Simulation summary

compound, symmetry, method, bulk modulus K [GPa]
GdPd₂In, No. 225, r²SCAN, 110
LaAl4, I4/mmm, r²SCAN, 73
Ta₂VB₂, No. 127, r²SCAN, 278
ordered Zn₂Zr₀.₅Ti₀.₅O₄, No. 12, r²SCAN, 167
ZnBeSe₂, No. 115, r²SCAN, 72
Ti₃AlO, No. 63, r²SCAN, 155
Na3Ca2TaO6, Fddd, r²SCAN, 93
FeCoB₂, No. 31, r²SCAN, 263
Zr₅TaN₆, No. 12, r²SCAN, 277
Sr₂CoFeO₆, No. 139, r2SCAN+U, 142
SrCaBiF₂, No. 107, r²SCAN, 51
Rh₄CuZn₅, No. 123, r²SCAN, 179
cesium tetradecahydrononaborate (CsB₉H₁₄), No. 2, r²SCAN, 9
PrPdZn, No. 189, r²SCAN, 85
AgSnGe₂Te₄, No. 10, r2SCAN+rVV10, 57
Y₂ScAs₃, No. 139, r²SCAN, 83
Zr2Ti2In, I4/mmm, r²SCAN, 102
V₄MoCr₃, No. 47, r²SCAN, 135
NaVS₂, No. 160, r²SCAN, 61
HoTiSi, No. 129, r²SCAN, 97
Fe₃Al₅O₁₂, No. 12, r2SCAN+U, 196
Pd(SeO3)2, P21/c, r²SCAN, 40
BaAu₂GeSe₂S₂, No. 5, r2SCAN+rVV10, 36
SrRu(PO₄)₂, No. 12, r²SCAN, 78
ZrVW, No. 74, r²SCAN, 176
InSnSb, No. 160, r2SCAN+rVV10, 40
Dion–Jacobson layered perovskite CsSr₂Nb₃O₁₀, -, r²SCAN, 97
YRu₂B₂, No. 70, r²SCAN, 191
CaBi₂O₅, No. 61, r²SCAN, 81
CaCu₃Ir₄O₁₂, No. 204, r²SCAN, 242
Y₂HfFe₉, No. 166, r²SCAN, 119
Mg₂Mn₁₂P₇, No. 174, r²SCAN, 100